Simulation summary

wurtzite Al0.67Sc0.33N with Hf on 12.5% of the cation sites and compensating vacancies on 4.17% of the cation sites (stress-free, one quasi-random Al24Sc16Hf6N48 cell, single domain) was studied in hybrid DFT (HSE06) (remark: the same calculation in r2SCAN+rVV10 missed its lab check; functionals disagree widely), where its piezoelectric constant d33 equals 45.8 pm/V and its piezoelectric constant d33,f of a clamped film (along c) equals 20.78 pm/V.